Computed values

- AlInPAs(11$\bar{2}$0) (No. 160), 10.3 Å film: HSE calculated direct band gap 1.841 eV
- Sc$_2$S$_3$ (scandium(III) sulfide) (No. 12), (010) surface, 5.5 Å film: vdW-DF-cx VBM depth below vacuum 5.10 eV
- Ge2SiN4 (I-42d): B3LYP calculated largest gap near E$_F$ 4.289 eV, calculated highest occupied to lowest unoccupied eigenvalue gap 4.289 eV
- TaNbN2 (P-6m2), (11-20) surface, 5.8 Å film: vdW-DF-cx electronic density of states near the Fermi level (within about 0.2 eV) 0.616 states/eV per atom
- Zr$_2$HfSe$_6$ (No. 148), isolated sheet, 4 layers: PBE+D3(BJ) cleaving energy 0.47 J/m2
- BiAgCs$_2$I$_4$Br$_2$ (No. 139): PBE+D3(BJ) (remark: doubtful: the cell and its end members may not have kept one structure) mixing energy relative to Cs$_2$AgBiBr$_6$ and Cs$_2$AgBiI$_6$ in the Fm$\bar{3}$m structure 4.965 meV per atom
- InBPSb(11$\bar{2}$0) (No. 156), 7.9 Å film: PET-MAD-S 1.6+D3(BJ) (machine-learned potential) E$_{surf}$ 0.76 J/m2
- NaCl-type calcium telluride(110), 11.1 Å film: revPBE (remark: doubtful: it includes the strain energy of another functional's geometry) E$_{surf}$ 0.52 J/m2
- ordered SnS$_{0.5}$Se$_{1.5}$ (No. 164), Nb-on-Sn substitution (next to 6 Se), 8.33% Nb: r2SCAN+D3(BJ) a-axis lattice constant 3.784 angstrom, unit cell dimension c 24.50 angstrom, average distance from the dopant site to its 6 nearest neighbors 2.609 angstrom, relative change in volume per atom -0.424 %
- hexagonal pentatantalum trisilicide (No. 193), neutral antisite Si on the Ta sublattice (8-fold site), 32-atom cell, Ta-rich: GGA-PBEsol (remark: doubtful: it includes the strain energy of another functional's geometry) formation enthalpy 3.01 eV
- ordered W$_{0.5}$Mo$_{0.5}$ (No. 65): GGA-PBE a-axis lattice constant 3.172 angstrom, b 4.496 angstrom, unit cell dimension c 4.471 angstrom, mass per unit volume 14.57 g/cc, avg. NN distance r$_{NN}$ 2.741 angstrom, closest atom–atom distance 2.741 angstrom
- ordered NiCl$_{1.5}$Br$_{0.5}$ (No. 12), isolated sheet, 2 layers: rev-vdW-DF2 cleaving energy 0.23 J/m2